Simulation summary

hexagonal BaPd₂Ge in P6₃/mmc, (112̄0) surface, 10.9 Å slab; r2SCAN+D3(BJ)+SOC; workfunction: 3.16 eV
Mg2PtSn in P63/mmc, (11-20) surface, 11.5 Å film; rMS-RPBEl; workfunction: 4.00 eV
VW3Cr4 in P4/mmm, (110) surface, 4.2 Å film; DFT-PBEsol; workfunction: 4.74 eV
cubic Ba₃Pd₄Zn₄ in I4̄3m, (1 0 0) surface, 7.9 Å slab; optB88-vdW; workfunction: 3.93 eV